formula	system	functional	Cl-Al distance at the transition state (a bond that the reaction forms) [Å]	B-F distance at the transition state (a bond that the reaction forms) [Å]	B-Cl distance at the transition state (a bond that the reaction breaks) [Å]	F-Al distance at the transition state (a bond that the reaction breaks, shorter of two) [Å]	F-Al distance at the transition state (a bond that the reaction breaks, longer of two) [Å]	lower bound on the transition state's imaginary frequency [cm-1]
fluorinated α-phase Al2O3(0001) with 15.3 F per square nanometre	ligand transfer F* + BCl3 → Cl* + BFCl2, which hands Cl to a top Al atom (originally bonded to 3 O and 3 F), simulation cell with a 1.37 nm² cross-section parallel to the surface	r2SCAN+rVV10	2.21	1.48	2.13	1.94	2.96	102